## CoFe2Ge (F-43m), (110) surface plane, 6.0 Å film
r²SCAN+rVV10 results
electronic density of states near the Fermi level (within about 0.2 eV): 0.781 states/eV per atom
spin polarisation of the electronic states near the Fermi level: -49.74 %
maximum site-projected spin moment: 2.979 μ_B

## Y2IrRh (P4/mmm), Fe substituting for Rh, 1 in 8
DFT (PBEsol) results
substitution energy: 2.06 eV